Computed values

Calculations on Al4Ni2CoIr [I4mm] with SCAN (remark: doubtful: it includes the strain energy of another functional's geometry) yield a formation energy of -0.83 eV/atom.

With MS-B86bl, we obtain for BaYCu2Si2 [P-3m1] a formation energy of -0.44 eV/atom.

With PBEsol, we obtain for Ba2MnS4 [Fmmm] (remark: not the ground state) a formation energy of -1.45 eV/atom.

Calculations on BaSrRh2O6 [P3m1] with PBEsol yield a DOS near EF (about ±0.2 eV) of 0.570 states/eV per atom.

Calculations on AlCuPt2 [P2/m] (+2% uniaxial strain along [001], other dimensions held) with r2SCAN (remark: doubtful) yield a strain-induced change in total energy of 4.324 meV atom⁻¹.

With r2SCAN, we obtain for TiCu2SeTe2 [Cmc2_1] (-1% uniaxial strain along [010]) a cell parameter a of 12.79 angstrom, a unit-cell parameter b of 6.380 angstrom, a unit cell dimension c of 6.304 angstrom, a density of 6.573 g/cc, an average nearest-neighbor distance of 2.460 angstrom and a min. Te–1NN distance of 2.628 angstrom.

With revTPSS, we obtain for NbHf2Se2Te4 [P3m1] (+4.5% biaxial strain in the (0001) plane, other dimensions held) a DOS near EF (about ±0.2 eV) of 0.427 states/eV per atom.

Calculations on GaNaP [C2/m] with PBEsol yield a mean P-site bond distance (CN = 7) of 2.707 angstrom.